DFT results

a bilayer of GaSe-type GaInS2 (S-Ga-In-S from the bottom) on PtSe2 in AbC AccA stacking (stacking sequence read from the bottom up, capital letters denote anions, lattice-matched by strain) was studied in rev-vdW-DF2 (remark: not checked against measurements; sensitive to the choice of valence shells), where its vertical distance between the nearest atomic planes of adjacent layers equals 2.990 Å.

Within HSE06-D3//r²SCAN+rVV10, atomic N adsorbed on α-cristobalite SiO2(101) with 4.9 Cl per nm² (coverage 0.61 per nm², reacted: NCl (with Cl from the surface, on Si)) (remark: not checked against measurements; other products may be lower) is found to have a ΔE<sub>ads</sub>, reactive, from the gas phase (exothermic < 0) of -1.48 eV.